Computed values

DFT-PBEsol run on In2S3 (space group P21/m), (100) surface, 12.4 Å film finished: electron affinity = 5.72 eV
r2SCAN+rVV10 run on layered perovskite dipotassium nickel tetrafluoride (001), thickness t = 13.0 Å (remark: not the ground state) finished: electron affinity = 1.80 eV